First-principles data

Crystal  Symmetry  Case  Functional  Remark  Theoretical VBM–CBM gap [eV]
CaBa2B2Se3S3  P1  -  M08-SO  -  4.62
Y2CuAgSe4  Pm  -  DFT-r2SCAN  -  1.49
PtCoNi6  P-6m2  -  r2SCAN+rVV10  -  0.00
Ca3BaGe2 (110)  Pmc2_1  8.6-Å-thick slab  optPBE-vdW  doubtful: the gap is so narrow that the bands may be crossed or inverted  0.09
BaO4 (100)  C2/c  4.9-Å-thick slab  HSE12s  -  0.83
TiAlN  I-4m2  (100) surface, 4.2 Å film  DFT-HSE06  -  0.00
Ta3MnRu2  -  (110) film, about 9 Å thick, with Ti for the outermost Mn  DFT-HSE06  -  0.00
Cd2Rb2SSe2  C2/m  -  DFT-PBEsol  -  1.25
Cs2MnBr6  Fm-3m  -  DFT-PBEsol  -  0.66
tetragonal sodium aluminium hydride (101)  -  9.0-Å-thick slab  DFT-PBEsol  -  4.22
PtRh2Fe (100)  I-4m2  3.8-Å-thick slab  PBEsol+SOC  -  0.00
Co2FeB (010)  Pnma  9.8-Å-thick slab  DFT-r2SCAN  -  0.00